We ran PET-MAD-S 1.6 (machine-learned potential) on tetragonal TaIr2Ga [I4/mmm, tetragonal] and found that its wavenumber of the lowest-lying optical phonon at the Brillouin zone centre (negative if imaginary) is 110.2 cm^-1.

We ran MACE-MPA-0 (machine-learned potential) on Ti2Cr2CN3 [R-3m] and found that its wavenumber of the lowest-lying optical phonon at the Brillouin zone centre (negative if imaginary) is 126.2 cm^-1.

We ran PBEsol on rhombohedral YRh2PdGa4 [R-3m, rhombohedral] and found that its wavenumber of the lowest-lying optical phonon at the Brillouin zone centre (negative if imaginary) is 89.64 cm^-1.

We ran PBEsol on trigonal CrTiHfN3 [P3m1, trigonal] (remark: not the ground state) and found that its wavenumber of the lowest-lying optical phonon at the Brillouin zone centre (negative if imaginary) is 135.6 cm^-1.

When monoclinic Ti2V2C3 [C2/m, monoclinic] is calculated with PET-OMat-S (machine-learned potential), the wavenumber of the lowest-lying optical phonon at the Brillouin zone centre (negative if imaginary) is 259.2 cm^-1.

We ran PET-OMat-S+D3(BJ) (machine-learned potential) on monoclinic Rb2Se5 [C2/m, monoclinic] and found that its wavenumber of the lowest-lying optical phonon at the Brillouin zone centre (negative if imaginary) is 49.00 cm^-1.

When tetragonal Rh2AgGa2 [P4/mbm, tetragonal] is calculated with PET-MAD-S 1.6 (machine-learned potential), the wavenumber of the lowest-lying optical phonon at the Brillouin zone centre (negative if imaginary) is 30.05 cm^-1.

We ran PBEsol on trigonal HfNiAuAl [P-3m1, trigonal] and found that its wavenumber of the lowest-lying optical phonon at the Brillouin zone centre (negative if imaginary) is 89.26 cm^-1.